{"formula": "monoclinic RbEuGeS4", "sg": "P21", "xc": "r²SCAN+rVV10", "Ge quadrupolar coupling magnitude [MHz]": 12.0, "frequency of the uppermost Ge NQR line [MHz]": 1.93}